DFT results

According to rev-vdW-DF2, O* on Ru(0001) with 11.8 pre-adsorbed O* per nm² (surface cell area 1.02 nm²) (remark: this method missed its lab check on clean surfaces) has a formation energy (reference species: H$_2$O(g), H$_2$(g)) of 0.56 eV and a change in adsorbate binding energy from the clean surface (positive = weakened, negative = strengthened) of 1.19 eV. At the r²SCAN+rVV10//rev-vdW-DF2 level, Co(cyclo[C(CHCH3)CHCHCHCH])(EtCp) adsorbed on Si-terminated CoSi2(111) precovered with 16.1 Si per nm² (surface cell area 1.49 nm²) (remark: the same calculation in rev-vdW-DF2 missed its lab check on clean surfaces) shows a formation energy relative to Co(s), CH$_4$(g) and H$_2$(g) of 14.65 eV and a change in adsorbate binding energy from the clean surface (positive = weakened, negative = strengthened) of -0.07 eV.